Calculated properties

[HSE] Rb2ErCl5 (space group No. 62) (remark: 4f levels left out): calculated bandgap = 6.25 eV
[HSEsol] Cu2Hg3Ga2S2Cl6 (space group No. 2): calculated bandgap = 3.21 eV